When Y2ScCu9 [No. 166] is calculated with r²SCAN, the cell volume per atom is 15.2 Å³/atom.